First-principles data

PET-OMat-S (machine-learned potential) gives the point defect V(C) (q = 0) (site 2 of 4) in Zr₂Ta₅C₇ in C2/m, No. 12 (supercell size: 28 atoms, reference: pure elements) a formation energy of 0.59 eV.
DFT-PBEsol gives a neutral Sc-on-Al antisite (site 1 of 2) in ScInAl2N4 in P2/m (32-atom cell, from the pure elements) a formation energy of -1.31 eV.
DFT-PBEsol gives the point defect Nb(V) (q = 0) in Nb₂VCN₂ in I4/mmm, No. 139 (supercell size: 30 atoms, reference: pure elements) a formation energy of -0.25 eV.
DFT-PBEsol gives the point defect V(Se) (q = 0) in a sheet of WSSe (supercell size: 36 atoms, reference: pure elements) a formation energy of 2.54 eV.
PET-OMat-S (machine-learned potential) predicts that the point defect V(Ru) (q = 0) in RuIn₂ in Fddd, No. 70 (24-atom supercell, In-rich conditions) has a formation energy of 0.79 eV.
PET-OMat-S (machine-learned potential) predicts that the point defect Rhᵢ (q = 0) in BaSrRh₄Ge₄ in C2/m, No. 12 (supercell size: 30 atoms, reference: pure elements) has a formation energy of 1.16 eV.
DFT-r2SCAN gives the point defect Cu(Sc) (q = 0) in ScCuOTe in Pmm2, No. 25 (supercell size: 32 atoms, reference: pure elements) (remark: doubtful: it includes the strain energy of another functional's geometry) a formation energy of 5.84 eV.
MACE-MPA-0 (machine-learned potential) gives the point defect V(N) (q = 0) (site 5 of 8) in GeSi₂N₄ in Pm, No. 6 (supercell size: 28 atoms, reference: pure elements) a formation energy of 4.76 eV.
EAM (force field) gives the point defect V(Mg) (q = 0) in hcp Mg in P6₃/mmc, No. 194 (supercell size: 36 atoms, reference: pure elements) a formation energy of 0.93 eV. Experimentally, Mg (P63/mmc) has a vacancy formation energy of 0.9 eV.
SevenNet-0+D3(BJ) (machine-learned potential) gives a neutral B interstitial in Ga3Al2BAsSb5 in P1 (24-atom cell, from the pure elements) a formation energy of 1.36 eV.
MACE-MPA-0 (machine-learned potential) gives a neutral C vacancy (next to 4 Ta and 2 Zr) in ZrTa4C5 in I4/m (30-atom cell, from the pure elements) a formation energy of 0.59 eV.
DFT-PBE predicts that the point defect V(Zr) (q = 0) in ZrNbF₆ in Fm3̄m, No. 225 (supercell size: 32 atoms, reference: pure elements) has a formation energy of 0.22 eV.
DFT-PBEsol predicts that the point defect S(Sn) (q = 0) in HfSnS₄ in P3̄m1, No. 164 (supercell size: 24 atoms, reference: pure elements) (remark: doubtful: it includes the strain energy of another functional's geometry) has a formation energy of 2.35 eV.
PET-OMat-S (machine-learned potential) gives the point defect In(Sb) (q = 0) in In₃As₂Sb in P3m1, No. 156 (supercell size: 24 atoms, reference: pure elements) a formation energy of 1.12 eV.
PET-OMat-S (machine-learned potential) predicts that a neutral As vacancy (next to 2 Al and 2 In) in In2AlAs3 in I-4m2 (30-atom cell, from the pure elements) has a formation energy of 2.60 eV.
SevenNet-l3i5 (machine-learned potential) predicts that the point defect Hᵢ (q = 0) in hexagonal-diamond Ge in P6₃/mmc, No. 194 (supercell size: 36 atoms, reference: pure elements) has a formation energy of 0.83 eV.
MACE-MPA-0 (machine-learned potential) predicts that the point defect V(Hf) (q = 0) (next to 5 C and 1 N) in TiHf₂C₂N in I4mm, No. 107 (supercell size: 30 atoms, reference: pure elements) has a formation energy of 6.65 eV.
DFT-PBEsol predicts that a neutral Si vacancy (site 2 of 4) in ZrTiPd2Si4 in Pm (32-atom cell, from the pure elements) has a formation energy of 0.96 eV.
PET-OMat-S (machine-learned potential) predicts that the point defect V(S) (q = 0) in Cd₂SSe in P3m1, No. 156 (supercell size: 36 atoms, reference: pure elements) has a formation energy of 2.68 eV.
DFT-PBEsol predicts that the point defect V(Nb) (q = 0) (site 1 of 2) in Ta₂Nb₃N₅ in P6̄m2, No. 187 (supercell size: 40 atoms, reference: pure elements) has a formation energy of 4.03 eV.
MACE-MPA-0 (machine-learned potential) predicts that the point defect V(Sb) (q = 0) (site 1 of 3) in Al₃AsSb₂ in P4̄m2, No. 115 (supercell size: 24 atoms, reference: pure elements) has a formation energy of 2.90 eV.
DFT-PBE gives the point defect Cᵢ (q = 0) in ZrTiSi₄ in F222, No. 22 (supercell size: 36 atoms, reference: pure elements) a formation energy of 1.70 eV.
SevenNet-0+D3(BJ) (machine-learned potential) predicts that the point defect V(Se) (q = 0) (next to 2 Bi and 4 Sb) in Bi₂Sb₂Se₃Te₃ in P1, No. 1 (supercell size: 30 atoms, reference: pure elements) has a formation energy of 1.43 eV.
DFT-PBE gives the point defect V(Ru) (q = 0) in marcasite-type RuSb₂ (24-atom supercell, Sb-rich conditions) (remark: doubtful: it includes the strain energy of another functional's geometry) a formation energy of 1.07 eV.